Formula, Space group, Case, Method, Remark, Substitutional energy [eV]
Ag3Cu2Al2, R3m, "Fe substituting for Cu (next to 6 Ag and 6 Cu), 1 in 8", GGA-PBEsol, -, 1.06
PtCaSiGe2, "I4mm, no. 107", "point defect Sc(Ca), 1 in 5", r²SCAN, -, 0.82
BaNi2Cu3, Cmcm, "Pd substituting for Ni, 1 in 8", vdW-DF-cx, doubtful: it includes the strain energy of another functional's geometry, -0.49
intermetallic MnFe3PdNi, "Pm, no. 6", "point defect Au(Pd), 1 in 6", r²SCAN, -, 0.39